Computed values

We ran r2SCAN+rVV10 on LiAg3Br4 [Pm-3m] and found that its volume is 23.2 A^3/atom.

We ran r²SCAN on NaBeBN2 [Ima2] and found that its volume is 10.2 A^3/atom.

When BaHgGe2Se6 [C2] is calculated with PBE, the volume is 31.2 A^3/atom.

We ran r²SCAN on RbF3 [R-3m] and found that its volume is 16.5 A^3/atom.